Simulation summary

| Crystal | Space group | System | Method | Remark | Result |
|---|---|---|---|---|---|
| Si1 Ti1 | Pnma | titanium antisite on the silicon site (Ti_Si) | r2SCAN + dilute-defect thermodynamics with r2SCAN vibrations | not checked against measurements; uses lower magnetic states in which it wasn't relaxed | log₁₀ of the thermal-equilibrium defect concentration per lattice site at 400 °C at exact stoichiometry -23.6; log10 of the equilibrium defect site fraction (per lattice site) at 400 °C, 0.2 at.% Si excess -46.1; log10 of the equilibrium defect site fraction (per lattice site) at 400 °C, 0.2 at.% Ti excess -2.7 |
| β-Si3N4 | P63/m | Mg on Si's site, in its lowest form at each charge | DD-r2SCAN | not checked against measurements | relaxation volume in charge state 0 10.3 Å3 |
| clean germanium (001) 2×1 surface under an equibiaxial in-plane strain of −1.5% | - | reaction SiHCl3(g) → SiHCl2* + Cl* (dissociative adsorption; the two halves go to the two atoms of one dimer) at whichever two nearby dimer atoms give the lowest path (bare Ge and bare Ge), surface supercell of 2.48 nm² | rev-vdW-DF2//r2SCAN+rVV10 | not checked against measurements | ΔE_ads before reaction (negative if bound) -0.35 eV; ΔE_rxn from the separated reactants to the product -1.34 eV |
| a Si dangling bond (backed by two O and one Ge) with added F near the interface of SiO2 on Ge(001) | - | 1.1 Å into the amorphous SiO2 from interface 2 | HISS | one site in one model; a nearby site is lower; a lower state of another sort isn't counted; the site was built around H, so may be tight; a lower structure may be missing; not checked against measurements | binding energy with respect to atomic F (positive = exothermic binding), q = 0 → 0 6.60 eV |
| bare Co(0001) | - | reaction Ru(C6H6)(chd) → C12H13Ru* + H* (by C-H scission; Ru(C6H6)(chd) = (benzene)(1,3-cyclohexadiene)ruthenium), 0.84 nm² cell | r2SCAN+rVV10 | this method missed its lab check on barriers; a higher saddle may lie on the way; crowded by its periodic images; the adsorbed molecule has a nearly broken bond | E_a from the adsorbed state 1.26 eV |
| pristine TiN(100) | - | reaction RuO4 → RuO3* + O* at a full inhibitor layer of acetylacetone (enol) (bound by Hacac → C5H7O2* + ½ H2; 3.4 per nm²), less one molecule per cell,, A = 1.78 nm², P = 10 Pa | transition-state theory on r2SCAN+rVV10 | not checked against measurements; from a constrained structure, not a true saddle; its electronic state is in doubt; other bonds change too; with estimated vibrations | log10 of the reactive sticking probability at 250 °C 0.0 |
| amorphous InGaZnO4 | - | O atom (bonded to 1 In and 2 Ga; 3.37 Å from the defect) at interstitial H (charge -1; as a hydroxyl; nearest metals Zn at 2.2 Å, Ga at 2.2 Å, Ga at 2.6 Å, Zn at 2.8 Å and In at 3.1 Å) | r2SCAN meta-GGA | not checked against measurements; a learned potential made the glass; metals trap two of the electrons, and in HSE06 such forms are almost never as stable as charge +1; includes a lasting rearrangement of the glass; without the cell's charged background, about 0.2 eV higher per unit of positive charge; with the core hole its sign may differ | O 1s XPS binding energy shift (initial-state approximation) referenced to the mean of all O sites in the defect-free film -0.18 eV; initial-state O 1s core-level binding energy shift relative to the same atom in the defect-free structure -0.21 eV |
| CH3OH adspecies on the Si termination of CoSi2(111) | - | - | RPBE//rev-vdW-DF2 | the same calculation in rev-vdW-DF2 missed its lab check | surface binding energy of the adsorbate, E_b (negative if bound) -0.05 eV; formation energy (gas-phase references: CH4, H2O, H2) 1.24 eV |